First-principles data

1. MgHgZn2Se4 in #121, (102)-oriented surface, top layer MgHgZn2Se4, then MgHgZn2Se4, from the bulk band edges: r²SCAN+rVV10 electron affinity 4.52 eV
2. PtGaTaO6 in #102, (110)-oriented surface, top layer 3 O, then Pt2Ga2Ta2O6, from the bulk band edges: HSE06 electron affinity 5.66 eV
3. Ru2HfSi in Fm-3m, (111) surface, ending in half a plane of Hf over Ru, from the bulk band edges: r2SCAN electron affinity 2.54 eV
4. Cd4Te3S in #31, (110)-oriented surface, top layer CdS, then CdTe, from the bulk band edges: HSE06 electron affinity 4.17 eV
5. hafnium(IV) nitride (Hf3N4) in #12, (100)-oriented surface, top layer half a layer of Hf, then N, from the bulk band edges: r2SCAN electron affinity 1.08 eV
6. Zn2SnGeAs4 in #82, (110)-oriented surface, top layer ZnSnAs2, then As, from the bulk band edges: HSE06 electron affinity 4.30 eV
7. ZnFeIrO6 in #163, (10-10)-oriented surface, top layer FeO2 (out of FeIrO4), then IrO2 (out of FeIrO4) and Zn2O4, from the bulk band edges: r2SCAN electron affinity 5.99 eV
8. wolframite-type scandium tantalate in #13, (010)-oriented surface, top layer 2 O, then Sc, from the bulk band edges: r2SCAN electron affinity 2.70 eV
9. NbN in I41md, (103) surface, ending in Nb over NbN, from the bulk band edges: r2SCAN electron affinity 3.95 eV
10. Sr2CuInO3S in P4/nmm, (101) surface, ending in O over In, from the bulk band edges: r2SCAN electron affinity 2.43 eV
11. NaCu2(SeO4)2(OH)2 in #12, (20-3)-oriented surface, top layer OH (out of O5H), then 4 O (out of O5H) and Se, from the bulk band edges: r2SCAN electron affinity 6.41 eV
12. gamma-silicon nitride, (111)-oriented surface, top layer half a layer of Si, then Si and 4 N, from the bulk band edges: HSE06 electron affinity 1.63 eV [experimental value: Si3N4 (amorphous): electron affinity = 2.1 eV]
13. CuCdF4 in I4/mcm, (101) surface, ending in F over Cu, from the bulk band edges: r2SCAN electron affinity 5.34 eV
14. BaCaFeF7 in #13, (010)-oriented surface, top layer half a layer of F, then 2 F, from the bulk band edges: r²SCAN+U electron affinity 4.75 eV
15. La3AlCrS7 in #4, (100)-oriented surface, top layer La, then LaS2, from the bulk band edges: HSE06 electron affinity 1.75 eV
16. cesium tetrachloroferrate(III) (CsFeCl4) in #62, (001)-oriented surface, top layer Cl, then Cl and CsCl2, from the bulk band edges: HSE06 electron affinity 4.80 eV